Computed values

We ran DD-RSH-CAM on C on O's site in ZrSiO4 in I41/amd (remark: this charge state isn't settled) and found that its dNN(C–O) at q = +6 is 1.21 Å, its C off-site displacement, q = +6 is 1.97 Å, its dNN(C–O) at q = +4 is 1.12 Å, its C off-site displacement, q = +4 is 1.04 Å, its dNN(C–Si) at q = 0 is 1.80 Å and its C off-site displacement, q = 0 is 0.19 Å.